KPF6 (space group Fm-3m) was studied in r2SCAN, where its electron effective mass equals 0.68 m0.
RbSrCrF6 (space group Imma) was studied in r2SCAN+U, where its electron effective mass equals 2.30 m0.
Within r2SCAN+rVV10, AgBi<sub>2</sub>F<sub>12</sub> (space group P-1) is found to have an electron effective mass of 31.00 m0.
SrMnTi(PO4)3 (space group Cc) was studied in r2SCAN+U, where its electron effective mass equals 1.60 m0.
Within r2SCAN+U, Ba<sub>4</sub>NiTc<sub>2</sub>O<sub>12</sub> (space group R-3m) is found to have an electron effective mass of 2.70 m0.
Within r2SCAN, Pb<sub>2</sub>PtO<sub>6</sub> (space group Pnnm) is found to have an electron effective mass of 0.59 m0.
Within r2SCAN+rVV10, Ba<sub>2</sub>SrS<sub>3</sub> (space group P-3m1) is found to have an electron effective mass of 0.44 m0.
Within r2SCAN, Mn<sub>2</sub>HfSe<sub>4</sub> (space group P4<sub>1</sub>22) is found to have an electron effective mass of 0.38 m0.